Crystal; Space group; Functional; Formation energy per atom [eV atom⁻¹]
Sc-Mg-Ti compound Sc₂Mg₂Ti; I4/mmm; DFT-r2SCAN; -0.02